Within r²SCAN ΔSCF on r²SCAN+rVV10 geometries, a W atom (bonded to 5 Cl, and to N of the surface) of intact adsorbed WCl5 on clean TiN(100) (surface coverage 0.86 nm⁻²) (remark: not checked against measurements; about the mean of a spin-split line; less sure for a transition metal in a compound) is found to have a core-level W 4f7/2 binding-energy shift (relative to W bonded to 6 F in gaseous WF6, after adding the adsorbate-free surface's work function) of -10.98 eV, an initial-state part of the W 4f7/2 shift (relative to W bonded to 6 F in gaseous WF6, after adding the adsorbate-free surface's work function) of -6.54 eV and a final-state (screening) part of the W 4f7/2 shift (relative to W bonded to 6 F in gaseous WF6, after adding the adsorbate-free surface's work function) of -4.44 eV.